Crystal  Symmetry  Method  Result
LiNb3O8  P21/c, No. 14  DFT (r2SCAN)  rms vibrational amplitude of Li in the a direction at 298 K 0.159 Å; root-mean-square displacement of lithium atoms along b at 298 K 0.120 Å; rms displacement of Li along c at 298 K 0.145 Å; rms vibrational amplitude of Nb in the a direction at 298 K 0.068 Å; root-mean-square displacement of niobium atoms along b at 298 K 0.068 Å; rms displacement of Nb along c at 298 K 0.068 Å
Na2BaMg(PO4)2  P-3, No. 147  DFT (r2SCAN)  rms displacement of Na along c at 298 K 0.135 Å; rms displacement of Na perpendicular to c at 298 K 0.116 Å; rms displacement of Ba along c at 298 K 0.069 Å; rms displacement of Ba perpendicular to c at 298 K 0.105 Å; rms displacement of Mg along c at 298 K 0.074 Å; rms displacement of Mg perpendicular to c at 298 K 0.077 Å
Al2(CN2)3  R-3c, No. 167  DFT (r2SCAN)  rms displacement of Al along c at 298 K 0.062 Å; rms displacement of Al perpendicular to c at 298 K 0.075 Å; rms displacement of C along c at 298 K 0.066 Å; rms displacement of C perpendicular to c at 298 K 0.080 Å; rms displacement of N along c at 298 K 0.068 Å; rms displacement of N perpendicular to c at 298 K 0.091 Å
Hf2TlC  P63/mmc, No. 194  DFT (r2SCAN)  rms displacement of Hf along c at 298 K 0.055 Å; rms displacement of Hf perpendicular to c at 298 K 0.056 Å; rms displacement of Tl along c at 298 K 0.065 Å; rms displacement of Tl perpendicular to c at 298 K 0.090 Å; rms displacement of C along c at 298 K 0.070 Å; rms displacement of C perpendicular to c at 298 K 0.062 Å
BiScTeO6  P-31c, No. 163  DFT (r2SCAN)  rms displacement of O along c at 298 K 0.092 Å; rms displacement of O perpendicular to c at 298 K 0.085 Å
Sc2Se2S  Immm  DFT (r2SCAN)  rms vibrational amplitude of Sc in the a direction at 298 K 0.082 Å; root-mean-square displacement of scandium atoms along b at 298 K 0.092 Å; rms displacement of Sc along c at 298 K 0.096 Å; rms vibrational amplitude of Se in the a direction at 298 K 0.086 Å; root-mean-square displacement of selenium atoms along b at 298 K 0.076 Å; rms displacement of Se along c at 298 K 0.096 Å
Hf2N2S  P-3m1  DFT (r2SCAN)  rms displacement of Hf along c at 298 K 0.058 Å; rms displacement of Hf perpendicular to c at 298 K 0.056 Å; rms displacement of N along c at 298 K 0.064 Å; rms displacement of N perpendicular to c at 298 K 0.066 Å; rms displacement of S along c at 298 K 0.069 Å; rms displacement of S perpendicular to c at 298 K 0.078 Å
orthorhombic perovskite CuSeO3  -  DFT (r2SCAN)  rms vibrational amplitude of Cu in the a direction at 298 K 0.088 Å; root-mean-square displacement of copper atoms along b at 298 K 0.081 Å; rms displacement of Cu along c at 298 K 0.098 Å; rms vibrational amplitude of Se in the a direction at 298 K 0.076 Å; root-mean-square displacement of selenium atoms along b at 298 K 0.074 Å; rms displacement of Se along c at 298 K 0.079 Å